DFT results

A neutral native K interstitial (K_i) in AuK2Sb (Cmcm, orthorhombic) (periodic cell with 32 atoms) was studied in DD-r2SCANH (remark: doubtful: the k-mesh, or the interpolation on it, may be too coarse), where its calculated width of the largest electronic gap close to EF equals 1.245 eV.

The (11-20) surface plane of VInSe2 (P-6m2, hexagonal) (9.8 Å thin film) was studied in DFT-LDA, where its electron work function equals 4.8 eV.

Sb substituting for Ge in MgPt7Ge2Bi2 (Fmmm) (1 in 4) was studied in optB88-vdW, where its electronic DOS in a window of about ±0.4 eV centered on the Fermi energy equals 0.518 states/eV per atom.

Within DFT-LDA, Cd2Mg2KAs3 (R-3m, rhombohedral) is found to have a calculated gap between the highest occupied and lowest unoccupied levels of 0.148 eV.